{"compound": "tetragonal NiCu3Al intermetallic", "space_group": "I4mm", "system": "at 5 GPa", "method": "SG4", "volume [Å³/atom]": 11.4}
{"compound": "orthorhombic SrCaCuO2F2", "space_group": "Cmcm", "system": "on the lattice of SrPbCuO2F2", "method": "DFT-r2SCAN", "mean distance to the nearest neighbour [Å]": 2.261, "mean distance from the Ca site to its 8 nearest neighbours [Å]": 2.555}
{"compound": "orthorhombic PtPdSb4 (platinum palladium antimonide)", "space_group": "Imma", "method": "PET-MAD-S 1.6 (machine-learned potential)", "remark": "doubtful: it relaxed to a cell whose proportions differ from the given one's by over 8%", "volume [Å³/atom]": 24.2}
{"compound": "orthorhombic MgSiN2", "space_group": "Pna21", "system": "at 6 GPa", "method": "LAK", "onset of strong absorption (10 per μm) [eV]": 6.592, "reflectance at 589 nm [%]": 10.62, "refractive index at 589 nm": 1.967, "extinction coefficient at 589 nm": 0.000, "refractive index at 193 nm": 2.601, "extinction coefficient at 193 nm": 0.097}
{"compound": "trigonal NiAgB2F8", "space_group": "P-3m1", "method": "revTPSS", "remark": "doubtful: the average over energy may be far from the value at the Fermi level itself, and can even change the other way", "density of states within about 0.4 eV of the Fermi level [states/eV per atom]": 0.297}
{"compound": "orthorhombic ordered CuIn0.5Ga0.5Te2", "space_group": "Pmm2", "method": "DFT-r2SCAN", "volume [Å³/atom]": 28.8}
{"compound": "NaSrHfNbO6", "space_group": "P42/mmc", "method": "TPSSh", "theoretical band gap [eV]": 3.40}
{"compound": "monoclinic Nb2TaMo6 intermetallic", "space_group": "C2/m", "system": "-1.5% uniaxial strain along [100]", "method": "DFT-r2SCAN", "volume [Å³/atom]": 16.3}